Calculated properties

With LAK on r2SCAN geometries, we obtain for an O atom (bonded to 4 In at 2.10 to 2.26 Å) in amorphous In-Zn oxide (In:Zn = 1:1) (defect-free, quenched sample 4) (remark: such values missed their lab check; a learned potential made the glass) a quadrupole coupling C_Q of ¹⁷O of 2.38 MHz.
Calculations on oxygen-site nitrogen in cassiterite (SnO₂) (charge-neutral, 1 unpaired spin) with r2SCAN yield a distance from N to Sn (the nearest Sn) of 2.10 Å, a stretching force constant between N and Sn (the nearest Sn) of 10.4 eV/Å², a distance from N to Sn (the 2nd to 3rd nearest Sn) of 2.11 Å, a stretching force constant between N and Sn (the 2nd to 3rd nearest Sn) of 9.4 eV/Å², a distance from N to O (the nearest O) of 2.67 Å and a stretching force constant between N and O (the nearest O) of 4.5 eV/Å².
Calculations on the reaction HCl(g) → Cl(surface) + 1/2 H2(g) on initially unpassivated, dimerized silicon (100) in the buckled p(2×2) structure, after adsorbing 10.2 chlorine atoms per nm² (1.18 nm² supercell) with RPBE//r2SCAN+rVV10 (remark: r2SCAN+rVV10 missed its lab check on metals; a rebuilt layer, which a real surface needn't reach) yield a mean reaction energy (from zero up to this coverage) of -0.97 eV.
With CCSD(T)//PBE0-D3(BJ), we obtain for the gas-phase reaction AlH2(OtBu) → AlH(OtBu) + H (remark: not checked against measurements) a bond dissociation enthalpy at 298 K of 354.8 kJ/mol.
With LAK + Landauer transport, we obtain for substitutional Si on Ni sites at the Σ3 (112)[11̄0] STGB in CsCl-structured NiAl (2.49 at/nm² of solute) (remark: the same calculation in r2SCAN missed its lab check on pure metals' clean boundaries; the solute changed the boundary's structure; may not be converged) a specific resistance added to the clean boundary's of 0.243 fΩ m², a specific resistance of 0.549 fΩ m², a mean electron reflection probability of 36.5 % and a Landauer conductance per area of 0.6637 ×10¹⁵ S/m².
Calculations on the cleavage of the Ga–O bond in the Ga(OH)₂(H₂O)–OZn(OH)(H₂O)₂ cluster (a model of In, Ga, Zn or Sn oxide, e.g. IGZO or ITO) by aqueous HF (microsolvated by 3 extra waters, 1 mol/L etchant, metal binds the entering ligand first) with ωB97M-V/SMD//B3LYP-D4 (remark: this method missed its lab check; the metal has fewer neighbors than in many solids, so may react far more easily than its film; the metal may hold too few waters; ωB97M-V's barriers on metals are below measured ones; forms with a further bridge, which can be much lower, were left out) yield a gas-phase electronic part of the Gibbs energy barrier at 25 °C of 61.2 kJ/mol, a continuum solvation part of the Gibbs energy barrier at 25 °C of -33.0 kJ/mol, a zero-point part of the Gibbs energy barrier at 25 °C of -5.1 kJ/mol, a thermal enthalpy part of the Gibbs energy barrier at 25 °C of -1.1 kJ/mol and an entropic (-TΔS) part of the Gibbs energy barrier at 25 °C of 3.0 kJ/mol.
With RPBE on rescaled r2SCAN geometries, we obtain for a freestanding 1.68-nm-thick (101̄0)-oriented thin film of hexagonal MoP (P6̄m2, No. 187) (thickness: 12 atomic layers, surfaces: nonequivalent, top termination: P) (remark: not checked against measurements) an excess energy over the bulk crystal (0 K) of 0.209 eV/atom and an excess energy per nominal surface area (0 K) of 1.93 J/m².
With r2SCAN, we obtain for a Ga atom (bonded to 4 O at 1.82 to 1.87 Å) (the highest in coupling of 3 such) in amorphous In-Ga-Zn oxide (In:Ga:Zn = 1:1:4) (defect-free, quenched sample 2) (remark: such values missed their lab check; a learned potential made the glass) a quadrupole coupling C_Q of ⁷¹Ga of 16.7 MHz and a field-gradient asymmetry η of 0.60.
With HSE06 on r2SCAN+rVV10 geometries, we obtain for an unsupported (101) nanosheet comprising 4 cationic layers of orthorhombic Pca21-HfO₂ (polar axis along c, clean surfaces) (remark: this method missed its lab check; the k-mesh can miss a band edge) an ionisation energy (from the bulk band edge, polarization's positive face) of 6.60 eV and an ionisation energy (from the bulk band edge, polarization's negative face) of 7.80 eV.
With transition-state theory on rev-vdW-DF2//r2SCAN+rVV10, we obtain for the reaction C6H11O* + H* → C6H12O at a full inhibitor layer of 3-hexyne (bound by hexyne + H* → C6H11*; 2.7 per nm²) on amorphous MoO₃ with 4.1 × 10¹⁴ OH/cm² (model of Mo native oxide) (surface cell area 1.46 nm²) (remark: r2SCAN+rVV10 missed its lab check on layers' densities and losses; one patch of a glass that a learned potential made; the loss may only thin the layer; the reference surface relaxed to a lower form) a log10 of the net rate per site in s⁻¹, ignoring competing reactions (150 °C) of -9.4, a log10 of the net rate per site in s⁻¹, ignoring competing reactions (250 °C) of -3.9, a log10 of the net rate per site in s⁻¹, ignoring competing reactions (350 °C) of -0.3 and a log10 of the net rate per site in s⁻¹, ignoring competing reactions (450 °C) of 2.3.
Calculations on adsorbed Si₂H₆ + adsorbed F → adsorbed SiH₃SiH₂ + adsorbed HF on Ru/Si-terminated CsCl-type RuSi(110) with harmonic transition-state theory on RPBE//rev-vdW-DF2 (remark: a bond is so stretched that an adsorbate may be little more than its pieces) yield a log10 of the backward rate constant in s⁻¹ (300 °C, per site at unit coverages) of 6.1.
With transition-state theory on optB88-vdW//r2SCAN+rVV10 (no better than guessing on published processes), we obtain for the initial uptake of HfCl4 after the inhibitor trimethoxy(propyl)silane (100 Pa; a full layer wherever it stays) on amorphous Si3N4 with 4.3 NH2 and 4.3 NH per nm² versus amorphous SiO2 with 4.1 OH per nm² (precursor at 10 Pa) (remark: r2SCAN+rVV10 missed its lab check on sticking probabilities; first steps on ideal surfaces, not a film's selectivity; one patch of a glass that a learned potential made; the slab has a lower form; this approach missed its lab check on selectivity; uptake on Si3N4 may be too high) a log10 of the uptake rate on Si3N4 over that on SiO2 (150 °C) of 0.0, a log10 of the uptake rate on Si3N4 over that on SiO2 (250 °C) of 7.7 and a log10 of the uptake rate on Si3N4 over that on SiO2 (350 °C) of 7.3.
With r2SCAN+rVV10//rev-vdW-DF2, we obtain for the reaction SiClN(CH3)2* → N(CH3)2* + SiCl* on Si-terminated ZrSi2(021) (axes c < a < b) (remark: the same calculation in rev-vdW-DF2 missed its lab check) an activation barrier from the adsorbed reactant of 0.48 eV.
Calculations on monoclinic (P21/c) Hf0.5Zr0.5O2 with Al on 6.25% of the cation sites, compensating vacancies on 1.56% of the O sites and uncompensated vacancies on 1.56% of the O sites (stress-free, one quasi-random Hf15Zr15Al2O62 cell) with r2SCAN+rVV10 (remark: not checked against measurements) yield a calculated band gap (counting any defect levels) of 1.33 eV.
Calculations on aqueous-phase Si–H scission of Si(OH)F₂-H by HF (explicit solvation by 3 further H2O, 1 mol dm⁻³ etchant, by an associative mechanism) with DLPNO-CCSD(T)/CBS//B3LYP-D4 plus ωB97M-V/SMD solvation (remark: this method missed its lab check) yield a Gibbs energy barrier at 25 °C (largest rise from the reactants or any minimum reached first) of 69.3 kJ/mol and a log10 of the Eyring rate per bond in s⁻¹ (25 °C, 1 mol/L of etchant) of 0.6.
Calculations on O replacing one Ni atom in the topmost atomic layer of the Ni-terminated (100) surface of δ-Ni₂Si (lattice parameters b < a < c, O moves off the lattice site on relaxation) with rev-vdW-DF2 (remark: this method missed its lab check on pure metals) yield a segregation energy (from the like site 4.4 Å deep, negative if this site is favored) of -2.10 eV.
Calculations on amorphous gallium zinc oxide (1:2 Ga:Zn) with one O replaced by N (where the host O had bonds of 1.85 Å to Ga and 1.97, 2.02 and 2.12 Å to Zn, Fermi level at the bottom of the conduction band, with respect to 1/2 N₂ and 1/2 O₂) with DD-PBE0 (remark: a learned potential made the glass; not checked against measurements, and a related check on crystals missed; a single hole may be bound too weakly; one site in one model) yield a formation energy (charge 0) of 4.80 eV.
Calculations on N on P's site in zinc-blende GaP (F-43m) (neutral) with r2SCAN yield an on-site force constant of N (in any direction) of 12.2 eV/Å².
With r2SCAN-D4//ωB97X-D3(BJ), we obtain for the gas-phase dissociation Si(NH2)(NMe2)2 → Si(NMe2)2 + NH2 (remark: not checked against measurements) a bond dissociation energy at 0 K of 2.59 eV.
Calculations on a surface O atom (bonded to H and Si, and to Hf of the adsorbate; level with the adsorbate-free surface's top heavy atom) beside the adsorbed product of the step O-Hf(NEt2)3* → O-Hf(NEt2)(NEtCHMe)* + HNEt2 (earlier: Hf(NEt2)4 binds at O-H and loses NEt2 as HNEt2) on α-cristobalite SiO2(101) with 4.9 single silanols per nm² (coverage 0.61 per nm²) with r2SCAN ΔSCF on r2SCAN+rVV10 geometries (remark: its lab check passed, but had no case like this; the product may have lower forms) yield a core-level O 1s binding energy (from the vacuum level of the adsorbate-free surface, calibrated to one measured line) of 539.65 eV, a core-level O 1s binding-energy shift (relative to the substrate's own line) of 1.68 eV, an initial-state part of the O 1s shift (relative to the substrate's own line) of 1.57 eV and a final-state (screening) part of the O 1s shift (relative to the substrate's own line) of 0.11 eV.
Calculations on H trapped at a vacancy of C in Ti2AlC (P63/mmc) (H next to 6 Ti, including the vacancy's formation, H taken from H2 gas, removed C referred to the pure element) with r2SCAN (remark: not checked against measurements) yield a solution energy (without zero-point energy) of 2.65 eV and a solution energy (with zero-point energy) of 2.67 eV.
With r2SCAN with semicore states, we obtain for an O atom (bonded to 1 In, 1 Ga and 1 Zn at 1.86 to 2.08 Å) in low-density a-InGaZnO₄ (ρ = 4.75 g/cm³) (defect-free quenched configuration #4) (remark: such values missed their lab check; a learned potential made the glass) a quadrupole coupling C_Q of ¹⁷O of 4.87 MHz.
With r2SCAN, we obtain for In-doped wurtzite AlN with In on 8.33% of cation sites (σ = 0, single SQS configuration, Al₄₄In₄N₄₈) a static permittivity perpendicular to c (at fixed strain) of 8.10 and a static permittivity along c (at fixed strain) of 9.50.
Calculations on a complex of oxygen-site fluorine and an oxygen monovacancy in rutile GeO₂ (P4₂/mnm, No. 136) (lowest-energy structure on the migration pathway) with HSE06 (remark: the pair may not be bound; a rival form or path lies close; not checked against measurements) yield a relaxation volume (charge +3, Fermi level at the valence band top) of 6.7 Å³ and a relaxation volume (charge +3, Fermi level at the conduction band bottom) of 32.1 Å³.
Calculations on sodium hopping between interstitial positions in GaN (path: the lowest for long-range travel along one line, charge +1) with r2SCAN (remark: not checked against measurements) yield a migration barrier of 2.46 eV, a migration volume (positive if pressure raises the barrier) of 4.8 Å³, a slope of the migration barrier with tensile biaxial strain in the (001) plane of -206 meV/% and a slope of the migration barrier with tensile strain under uniaxial stress along [100] of -69 meV/%.
Calculations on a (110)-cut slab of B1-ZnO (Fm-3m) with 10 cationic layers and vacuum on both sides (clean slab) with one-shot HSE06 on r2SCAN+rVV10 orbitals and geometries (remark: not checked against measurements) yield a surface energy (mean of both faces) of 1.63 J/m², an energy relative to the bulk wurtzite (P63mc) phase of 518.3 meV per cation and an energy of the crystal that it was cut from relative to the bulk wurtzite (P63mc) phase of 256.7 meV per cation.
With r2SCAN ΔSCF on r2SCAN+rVV10 geometries, we obtain for a C atom (in C3H7Si; bonded to 2 H and 2 C) of reacted Si(nPr)Cl3 (split into C3H7Si (on W) and 3 × Cl (on W)) on bare W(110) (coverage 0.88 per nm²) (remark: not checked against measurements; other products may be lower) an initial-state part of the C 1s shift (relative to C bonded to 2 H and 2 C in gaseous Si(nPr)Cl3, after adding the adsorbate-free surface's work function) of 0.36 eV.
With r2SCAN, we obtain for silicon-site palladium in beta-Si₃N₄ (total spin moment of 2 μB in the 0 charge state and 3 μB in the -1 charge state) (remark: the spin is unsure) a mass-weighted displacement ΔQ between the charge states (0/-1) of 2.14 amu^½ Å and a largest displacement of an atom between the charge states (0/-1) of 0.18 Å.
With B2GP-PLYP-D3(BJ)//ωB97X-D3(BJ), we obtain for the gas-phase dissociative electron attachment e⁻ + GaH(NMe2) → Ga(NMe2) + H⁻ (remark: not checked against measurements) a thermochemical threshold energy at 0 K of 0.74 eV.
With harmonic transition-state theory on rev-vdW-DF2, we obtain for CH₂CHCHCH₂O(ads) → CH₂CHCHCHO(ads) + H(ads) on the Ru(0001) surface (remark: this method missed its lab check on barriers) a log10 of the forward rate constant in s⁻¹ (200 °C) of 9.7, a log10 of the forward rate constant in s⁻¹ (300 °C) of 10.3, a log10 of the forward rate constant in s⁻¹ (400 °C) of 10.8 and a log10 of the backward rate constant in s⁻¹ (300 °C, per site at unit coverages) of 4.6.
With r2SCAN, we obtain for monoclinic (P21/c) HfO2 with Ce on 9.38% of the cation sites (stress-free, one quasi-random Hf29Ce3O64 cell) (remark: not checked against measurements) a mean optical permittivity of 4.74.
Calculations on the gas-phase dissociative ionization e⁻ + Zn(CH2SiMe3)Cl → ZnCl + CH2SiMe3⁺ (rearranged) + 2 e⁻ with r2SCAN-D4//ωB97X-D3(BJ) (remark: not checked against measurements) yield a thermochemical threshold energy at 0 K of 9.62 eV.